DFT results

[harmonic transition-state theory on r2SCAN+rVV10//rev-vdW-DF2] reaction HI* → H* + I* on Ir(111) precovered with 1.9 (MeCp) per nm², 1.61 nm² surface supercell (remark: the same calculation in rev-vdW-DF2 missed its lab check on clean surfaces' barriers; the saddle is mainly another motion than the bond's breaking): base-10 logarithm of the forward reaction rate constant in s⁻¹ at 200 °C = 10.4, base-10 logarithm of the forward reaction rate constant in s⁻¹ at 300 °C = 10.8, base-10 logarithm of the forward reaction rate constant in s⁻¹ at 400 °C = 11.1, common logarithm of the rate constant of the back reaction in s⁻¹ per site, at 300 °C and unit coverages = -5.5
[harmonic transition-state theory on r2SCAN+rVV10//rev-vdW-DF2] reaction Ni(CH2CHCH2)(Cp)* → Ni(CH2CHCH)(Cp)* + H* on Al/Ni-terminated NiAl(110) precovered with 10.7 H per nm², 0.94 nm² surface supercell (remark: the same calculation in rev-vdW-DF2 missed its lab check on clean surfaces' barriers; the barrier may be too high, as the path starts above the reactants' lowest state; may be too fast, as any rise to the separated fragments isn't counted): base-10 logarithm of the forward reaction rate constant in s⁻¹ at 200 °C = -1.2, base-10 logarithm of the forward reaction rate constant in s⁻¹ at 300 °C = 1.0, base-10 logarithm of the forward reaction rate constant in s⁻¹ at 400 °C = 2.6, log10(sr) at 300 °C, with sr the reactive sticking coefficient without blocking by the layer = -10.8
[harmonic transition-state theory on optB88-vdW//rev-vdW-DF2] RhCl₃* dissociation to RhCl₂* + Cl* on H/Rh(111) with 11.9 H atoms/nm², 1.01 nm² surface supercell (remark: the same calculation in rev-vdW-DF2 missed its lab check on clean surfaces' barriers; may be too fast, as any rise to the separated fragments isn't counted): base-10 logarithm of the forward reaction rate constant in s⁻¹ at 200 °C = 9.8, base-10 logarithm of the forward reaction rate constant in s⁻¹ at 300 °C = 10.3, base-10 logarithm of the forward reaction rate constant in s⁻¹ at 400 °C = 10.7, log10(sr) at 300 °C, with sr the reactive sticking coefficient without blocking by the layer = 0.0
[harmonic transition-state theory on r2SCAN+rVV10//rev-vdW-DF2] Mo(CH₂CHCHCH₂)₂(CH₂CHCHCH)(a) → Mo(CH₂CHCHCH₂)₂(a) + CH₂CHCHCH(a) on the molybdenum (110) surface (remark: the same calculation in rev-vdW-DF2 missed its lab check on barriers): base-10 logarithm of the forward reaction rate constant in s⁻¹ at 200 °C = -8.0, base-10 logarithm of the forward reaction rate constant in s⁻¹ at 300 °C = -4.3, base-10 logarithm of the forward reaction rate constant in s⁻¹ at 400 °C = -1.6, common logarithm of the rate constant of the back reaction in s⁻¹ per site, at 300 °C and unit coverages = -4.0
[harmonic transition-state theory on RPBE//rev-vdW-DF2] reaction Ni(EtCp)2* → Ni(cyclo[C(CHCH3)CHCHCHCH])(EtCp)* + H* on Ni/Si-terminated NiSi(111) precovered with 2.6 Si per nm², 1.54 nm² surface supercell (remark: may be too fast, as any rise to the separated fragments isn't counted): base-10 logarithm of the forward reaction rate constant in s⁻¹ at 200 °C = 5.9, base-10 logarithm of the forward reaction rate constant in s⁻¹ at 300 °C = 7.3, base-10 logarithm of the forward reaction rate constant in s⁻¹ at 400 °C = 8.2, log10 of the reactive sticking coefficient at 300 °C = -11.0
[harmonic transition-state theory on optB88-vdW//rev-vdW-DF2] the reaction AlCl3* + NiCl2* → AlCl4* + NiCl* on Al-terminated Ni2Al3(10-11) (remark: the same calculation in rev-vdW-DF2 missed its lab check on barriers): log10 of the forward rate constant in site⁻¹ s⁻¹ at 200 °C and unit coverages = 0.5, log10 of the forward rate constant in site⁻¹ s⁻¹ at 300 °C and unit coverages = 2.6, log10 of the forward rate constant in site⁻¹ s⁻¹ at 400 °C and unit coverages = 4.0, common logarithm of the rate constant of the back reaction in s⁻¹ per site, at 300 °C and unit coverages = 7.6
[harmonic transition-state theory on optB88-vdW//rev-vdW-DF2] the reaction Ru(dmbd)(CO)3* + O* → Ru(CH3C(CH2)C(CH2)CH2)(CO)3* + OH* on Ru(10-15), dmbd: 2,3-dimethylbutadiene (remark: the same calculation in rev-vdW-DF2 missed its lab check on barriers): log10 of the forward rate constant in site⁻¹ s⁻¹ at 200 °C and unit coverages = -3.6, log10 of the forward rate constant in site⁻¹ s⁻¹ at 300 °C and unit coverages = -0.7, log10 of the forward rate constant in site⁻¹ s⁻¹ at 400 °C and unit coverages = 1.3, common logarithm of the rate constant of the back reaction in s⁻¹ per site, at 300 °C and unit coverages = 1.5
[harmonic transition-state theory on optB88-vdW//rev-vdW-DF2] splitting of surface-bound SiH₂Cl₂ into surface-bound SiH₂Cl and Cl on the Co/Si-terminated (100) face of CoSi already carrying 13.7 adsorbed silicon atoms per square nanometer, 1.17 nm² surface supercell (remark: the same calculation in rev-vdW-DF2 missed its lab check on clean surfaces' barriers): base-10 logarithm of the forward reaction rate constant in s⁻¹ at 200 °C = 5.0, base-10 logarithm of the forward reaction rate constant in s⁻¹ at 300 °C = 6.2, base-10 logarithm of the forward reaction rate constant in s⁻¹ at 400 °C = 7.1, common logarithm of the rate constant of the back reaction in s⁻¹ per site, at 300 °C and unit coverages = -2.8, log10 of the reactive sticking coefficient at 300 °C = -5.5
[harmonic transition-state theory on RPBE//rev-vdW-DF2] reaction AlCl* → Al* + Cl* on Al-terminated D023-ZrAl3(110): base-10 logarithm of the forward reaction rate constant in s⁻¹ at 200 °C = 8.5, base-10 logarithm of the forward reaction rate constant in s⁻¹ at 300 °C = 9.1, base-10 logarithm of the forward reaction rate constant in s⁻¹ at 400 °C = 9.6, common logarithm of the rate constant of the back reaction in s⁻¹ per site, at 300 °C and unit coverages = 7.4, log10 of the reactive sticking coefficient at 300 °C = 0.0
[harmonic transition-state theory on rev-vdW-DF2] the reaction HfH(NH2)CpCl* → HfHCpCl* + NH2* on Hf/N-terminated HfN(100) (remark: this method missed its lab check on barriers): base-10 logarithm of the forward reaction rate constant in s⁻¹ at 200 °C = 3.9, base-10 logarithm of the forward reaction rate constant in s⁻¹ at 300 °C = 5.5, base-10 logarithm of the forward reaction rate constant in s⁻¹ at 400 °C = 6.6, common logarithm of the rate constant of the back reaction in s⁻¹ per site, at 300 °C and unit coverages = 11.4
[harmonic transition-state theory on RPBE//rev-vdW-DF2] the reaction Si3H8* → SiH3SiHSiH3* + H* on Si-terminated NbSi2(10-12) precovered with 5.2 I per nm², 1.53 nm² cell (remark: an adsorbed state may be short-lived; the layer rearranges into a higher form than its reference, and a lower one may exist; the reactant is unbound in this method, so this means little): base-10 logarithm of the forward reaction rate constant in s⁻¹ at 200 °C = 3.9, base-10 logarithm of the forward reaction rate constant in s⁻¹ at 300 °C = 5.2, base-10 logarithm of the forward reaction rate constant in s⁻¹ at 400 °C = 6.1
[harmonic transition-state theory on optB88-vdW//rev-vdW-DF2] CO₂(ads) → CO(ads) + O(ads) on Al/Cu-terminated θ-CuAl₂(101) (remark: the same calculation in rev-vdW-DF2 missed its lab check on barriers; the surface itself rearranges): base-10 logarithm of the forward reaction rate constant in s⁻¹ at 200 °C = 6.8, base-10 logarithm of the forward reaction rate constant in s⁻¹ at 300 °C = 8.0, base-10 logarithm of the forward reaction rate constant in s⁻¹ at 400 °C = 8.8, common logarithm of the rate constant of the back reaction in s⁻¹ per site, at 300 °C and unit coverages = -1.1, log10 of the reactive sticking coefficient at 300 °C = -1.4
[harmonic transition-state theory on optB88-vdW//rev-vdW-DF2] reaction AlH3(N(CH3)3)* → AlH2(N(CH3)3)* + H* on Al-terminated RuAl(100) precovered with 1.9 chd per nm², 1.61 nm² cell, chd: 1,3-cyclohexadiene (remark: the same calculation in rev-vdW-DF2 missed its lab check on clean surfaces' barriers; may be too fast, as any rise to the separated fragments isn't counted): base-10 logarithm of the forward reaction rate constant in s⁻¹ at 200 °C = 6.0, base-10 logarithm of the forward reaction rate constant in s⁻¹ at 300 °C = 7.3, base-10 logarithm of the forward reaction rate constant in s⁻¹ at 400 °C = 8.2, log10(sr) at 300 °C, with sr the reactive sticking coefficient without blocking by the layer = 0.0
[harmonic transition-state theory on RPBE//rev-vdW-DF2] dissociation step AlH(CH₃)₂(a) → AlH(CH₃)(a) + CH₃(a) on the Al-terminated Al₃Ta(110) slab with extra Al preadsorbed at an areal density of 17.2 nm⁻², 1.4 nm² surface supercell (remark: the barrier may be too high, as the path starts above the reactants' lowest state): base-10 logarithm of the forward reaction rate constant in s⁻¹ at 200 °C = 7.3, base-10 logarithm of the forward reaction rate constant in s⁻¹ at 300 °C = 8.1, base-10 logarithm of the forward reaction rate constant in s⁻¹ at 400 °C = 8.7, log10 of the reactive sticking coefficient at 300 °C = -4.4
[harmonic transition-state theory on RPBE//rev-vdW-DF2] CF₃* dissociation to CF₂* + F* at the (111) surface of platinum: base-10 logarithm of the forward reaction rate constant in s⁻¹ at 200 °C = 3.2, base-10 logarithm of the forward reaction rate constant in s⁻¹ at 300 °C = 4.9, base-10 logarithm of the forward reaction rate constant in s⁻¹ at 400 °C = 6.1, common logarithm of the rate constant of the back reaction in s⁻¹ per site, at 300 °C and unit coverages = 11.1
[harmonic transition-state theory on optB88-vdW//rev-vdW-DF2] the reaction Co(EtCp)* → Co(cyclo[C(CHCH3)CHCHCHCH])* + H* on Co/Si-terminated CoSi2(110) (remark: the same calculation in rev-vdW-DF2 missed its lab check on barriers): base-10 logarithm of the forward reaction rate constant in s⁻¹ at 200 °C = 4.9, base-10 logarithm of the forward reaction rate constant in s⁻¹ at 300 °C = 6.2, base-10 logarithm of the forward reaction rate constant in s⁻¹ at 400 °C = 7.1
[harmonic transition-state theory on RPBE//rev-vdW-DF2] dissociation of adsorbed SiH₃I into SiH₂I* and H* on Si-terminated Mo₅Si₃(110) (remark: it probably has a faster way to split; no saddle, as the path falls straight to the products): base-10 logarithm of the forward reaction rate constant in s⁻¹ at 200 °C = 11.1, base-10 logarithm of the forward reaction rate constant in s⁻¹ at 300 °C = 11.4, base-10 logarithm of the forward reaction rate constant in s⁻¹ at 400 °C = 11.7, common logarithm of the rate constant of the back reaction in s⁻¹ per site, at 300 °C and unit coverages = 5.0, log10 of the reactive sticking coefficient at 300 °C = -0.8